Computed values

At the r²SCAN+rVV10 level, the reaction Ru(tmm)(CO)3 → C7H5O3Ru* + H* (by C-H scission; Ru(tmm)(CO)3 = tricarbonyl(trimethylenemethane)ruthenium) at a full inhibitor layer of aniline (bound by aniline → C6H6N* + ½ H2; 2.6 per nm²) on clean Mo(110) (1.54 nm² surface unit cell) (remark: the inhibitors move aside, over an unknown barrier) shows a Bader charge of the reacting C atom at the transition state of -0.35 e and a Bader charge of the reacting H atom at the transition state of -0.21 e.

According to r²SCAN+rVV10, the reaction Ru(EtCp)2 → C14H17Ru* + H* (by C-H scission; Ru(EtCp)2 = bis(ethylcyclopentadienyl)ruthenium) at a full inhibitor layer of iodoethane (bound by EtI → C2H5* + I*; 2.7 per nm²), less one molecule per cell, on bare Cu(111) (1.48 nm² cell) (remark: an unconfirmed saddle) has a Bader charge of the reacting C atom at the transition state of -0.29 e and a Bader charge of the reacting H atom at the transition state of -0.03 e.

According to r²SCAN+rVV10, the reaction Ru(dmbd)(CO)3 → Ru(dmbd)(CO)2* + CO* (Ru(dmbd)(CO)3 = tricarbonyl(2,3-dimethylbutadiene)ruthenium) at a full inhibitor layer of pyridine (bound by pyridine → pyridine*; 2.5 per nm²), less one molecule per cell, on clean Ru(0001) (1.57 nm² surface unit cell) (remark: an unconfirmed saddle) has a Bader charge of the reacting C atom at the transition state of 0.55 e.

According to r²SCAN+rVV10, the reaction [C6H3N3]H* + RuO4 → [C6H3N3]ORuO2(OH)* at a full inhibitor layer of benzotriazole (bound by benzotriazole + NH2* → C6H4N3* + NH3; 3.4 per nm²), less one molecule per cell, on amorphous Si3N4 with 4.3 NH2 and 4.3 NH per nm² (1.16 nm² cell) (remark: one patch of a glass that a learned potential made; the slab has a lower form) has a Bader charge of the reacting C atom at the transition state of 0.07 e and a Bader charge of the reacting H atom at the transition state of 0.23 e.

At the r²SCAN+rVV10 level, the reaction Hf(MeCp)2Me2 → C14H19Hf* + H* (by C-H scission; Hf(MeCp)2Me2 = dimethylbis(methylcyclopentadienyl)hafnium) at a full inhibitor layer of aniline (bound by aniline → C6H6N* + ½ H2; 2.0 per nm²) on clean W(110) (1.48 nm² surface unit cell) (remark: an unconfirmed saddle) shows a Bader charge of the reacting C atom at the transition state of -0.76 e and a Bader charge of the reacting H atom at the transition state of -0.12 e.

According to r²SCAN+rVV10, the reaction [CO2]H* + RuO4 → [CO2]ORuO2(OH)* at a full inhibitor layer of HCOOH (bound by HCOOH → CHO2* + ½ H2; 5.6 per nm²) on bare TiN(100) (1.78 nm² cell) (remark: its electronic state is in doubt) has a Bader charge of the reacting C atom at the transition state of 1.69 e and a Bader charge of the reacting H atom at the transition state of 0.27 e.

According to r²SCAN+rVV10, the reaction [C4H6O2]H* + RuO4 → [C4H6O2]ORuO2(OH)* at a full inhibitor layer of butanoic acid (bound by nPrCOOH + OH* → C4H7O2* + H2O; 3.4 per nm²), less one molecule per cell, on a-SiO₂ with a surface OH coverage of 4.1 per nm² (1.45 nm² surface unit cell) (remark: one patch of a glass that a learned potential made; the slab has a lower form) has a Bader charge of the reacting C atom at the transition state of -0.10 e and a Bader charge of the reacting H atom at the transition state of 0.44 e.

According to r²SCAN+rVV10, the reaction BH3(g) → BH2* + H* (dissociative adsorption; BH2 goes to the C atom and H to the Si atom) at an atom of a step's edge and a top atom bonded to it (bare Si and bare C) on otherwise H-passivated 4H-SiC(0001̄) surface with bilayer-high steps (surface cell area 2.62 nm²) has a Bader charge of the reacting C atom at the transition state of -2.82 e, a Bader charge of the reacting Si atom at the transition state of 2.76 e, a Bader charge of the reacting B atom at the transition state of 1.83 e and a Bader charge of the reacting H atom at the transition state of -0.65 e.